First-principles data

A substitutional Ta impurity at the Hf site in baddeleyite-type hafnium oxide (defects of charge +1 at 1 x 10^20 /cm^3, no scattering by free electrons or holes, axis convention c > b > a) was studied in PBEsol (partly with r2SCAN force constants) + T-matrix and Boltzmann transport (remark: the same calculation in r2SCAN missed its lab check on dopants that give free carriers; the defect's scattering is probably a little low; the change in the bonds probably reaches beyond the atoms calculated; the host's anharmonic force constants fit less well than usual), where its lattice thermal conductivity along the a axis at 300 K equals 12.8 W/(m K), its phonon thermal conductivity in the b direction at 300 K equals 14.8 W/(m K) and its phonon thermal conductivity normal to the (001) plane at 300 K equals 11.1 W/(m K).